Calculated properties

We ran MACE-MPA-0 (machine-learned potential) on monoclinic Sr2InSbO6 (space group C2/m, monoclinic) and found that its G_VRH is 61.34 GPa, its VRH Young's modulus is 159.2 GPa, its isotropic Poisson ratio (VRH) is 0.297, its polycrystalline P-wave velocity is 5.924 km s⁻¹, its polycrystalline shear wave velocity is 3.180 km s⁻¹ and its Debye temperature from elastic wave velocities is 439.7 K.
When CsKBe2Br6 (space group Cm) (+1.5% biaxial strain in the (100) plane, other dimensions held) is calculated with r2SCAN, the elastic strain energy is 1.636 meV/atom and the avg. in-plane stress (+ = tension) is 0.505 GPa.
When cubic LaCu5 (space group F-43m, cubic) is calculated with optB86b-vdW (remark: without LO-TO splitting), the highest-frequency Γ mode without LO–TO splitting is 265 cm⁻¹.
When cubic Pt6AuSb (space group Fm-3m, cubic) is calculated with SCAN+rVV10, the enthalpy of formation is -0.06 eV per atom.
When tetragonal LaHf2Ni (space group P4/mmm, tetragonal) is calculated with r2SCAN (remark: doubtful), the mean magnitude of the group velocity on the Fermi surface is 2.832 10⁵ m/s.
When hexagonal TiNbCAs (space group P-6m2, hexagonal) is calculated with r2SCAN, the mean atomic volume is 13.8 Å^3/atom.
When cubic ScIn3N4 (space group P-43m, cubic) is calculated with GFN1-xTB (tight binding) (remark: without LO-TO splitting), the highest-frequency Γ mode without LO–TO splitting is 581 cm⁻¹.
We ran HISS on Cs4Au4Se2TeS (space group Imm2) (on the lattice of Rb4Au4Se2TeS) and found that its calculated VBM–CBM gap is 2.74 eV.